Calculated properties

monoclinic Cr1 Li2 Mn3 O8 in #12 by r2SCAN+U → m_e* 0.94 m_0
NaCuP2O7 in Cc by r2SCAN → m_e* 4.60 m_0
orthorhombic Ca3(BO3)2 (tricalcium diborate) in #58 by r2SCAN → m_e* 0.58 m_0
triclinic C11H11NO6 in #2 by r2SCAN+rVV10 → m_e* 21.00 m_0
monoclinic Pm1 S6 Sm2 Tl3 in #12 by r2SCAN+rVV10 → m_e* 0.87 m_0
monoclinic C10H11N3O2S in #9 by r2SCAN+rVV10 → m_e* 4.40 m_0
orthorhombic BiF3 (bismuth fluoride) in #63 by r2SCAN → m_e* 1.10 m_0
rhombohedral ZnTiO3 (zinc metatitanate) in #167 by r2SCAN → m_e* 1.30 m_0
rhombohedral Bi2 Mg1 Se4 in #166 by r2SCAN+rVV10 → m_e* 0.21 m_0
triclinic Co1 O8 P2 Ti1 in #2 by r2SCAN+U → m_e* 13.00 m_0
hexagonal Cl2 H1 Lu1 in #194 by r2SCAN+rVV10 → m_e* 1.10 m_0
orthorhombic Cl1 N1 Pa1 in #59 by r2SCAN+rVV10 → m_e* 3.00 m_0
NaPuTeSe in R3m by r2SCAN+rVV10 → m_e* 13.00 m_0
CoSb2F8 in C2/m by r2SCAN+U+rVV10 → m_e* 2.40 m_0
rhombohedral La2 Ni1 O6 Zn1 in #148 by r2SCAN+U → m_e* 1.20 m_0
Rb3BaMn2F9 in P-3m1 by r2SCAN+U → m_e* 0.57 m_0
C4H8B8N2 in C2/c by r2SCAN+rVV10 → m_e* 6.00 m_0
tetragonal Cd2 F8 Zr1 in #121 by r2SCAN → m_e* 0.59 m_0
marcasite-type ruthenium diarsenide in #58 by r2SCAN → m_e* 0.77 m_0
KBO2 in R-3c by r2SCAN → m_e* 0.58 m_0
rhombohedral Co1 Mn3 O8 in #166 by r2SCAN+U+rVV10 → m_e* 1.30 m_0
monoclinic Ba2 O3 Zn1 in #15 by r2SCAN → m_e* 0.39 m_0
Sc2InIO8 in Cmmm by r2SCAN → m_e* 0.56 m_0
rhombohedral Er3 Na3 S8 Zr1 in #166 by r2SCAN → m_e* 0.85 m_0
monoclinic Ba1 F7 W1 Zn1 in #14 by r2SCAN+U → m_e* 0.54 m_0
tetragonal Ba2 F1 Ga1 O3 in #129 by r2SCAN → m_e* 0.45 m_0
trigonal O6 Pb1 Rh1 Te1 in #163 by r2SCAN → m_e* 6.10 m_0
HgCr(SeO4)2 in C2/m by r2SCAN → m_e* 3.00 m_0
monoclinic As2 Ca1 Hf1 O8 in #12 by r2SCAN → m_e* 0.86 m_0
hexagonal Al3 C3 Y1 in #194 by r2SCAN → m_e* 0.33 m_0
monoclinic Br8 Cr1 K3 Rb3 in #12 by r2SCAN+U+rVV10 → m_e* 9.40 m_0
tetragonal Cs4 Ir1 O5 in #79 by r2SCAN → m_e* 4.50 m_0